{"formula": "tetragonal Co4Mo", "sg": "#87", "xc": "DFT-PBEsol", "remark": "without LO-TO splitting", "highest-frequency Γ mode without LO–TO splitting [1/cm]": 267}
{"formula": "monoclinic Mo5Ti", "sg": "#10", "xc": "HSE03", "computed VBM–CBM gap [eV]": 0.00}
{"formula": "monoclinic Ti2MoHfSi4", "sg": "#6", "xc": "DFT-PBEsol", "compression modulus [GPa]": 171}
{"formula": "rhombohedral HfZnO3", "sg": "#161", "xc": "hybrid DFT (HSE06)", "elastic tensor component C13 [GPa]": 114.9, "elastic tensor component C33 [GPa]": 260.5, "elastic tensor component C44 [GPa]": 84.01, "ν_VRH": 0.296, "aggregate compressional wave velocity V_P [km/s]": 5.935, "v_t (polycrystal) [km/s]": 3.196}